the transition state of the gas-phase protolysis AlF3 + CH3C(O)OH → Al(CH3C(O)O)F2 + HF, singlet path by ωB97X-D3(BJ) → r(H–F) for the bond being formed 0.96 Å, Mayer bond index for the forming H-F bond 0.84